Simulation summary

- Nb6S3SeSi3Te2 (P31m): LDA (remark: doubtful: it includes the strain energy of another functional's geometry) E_f -0.6 eV per atom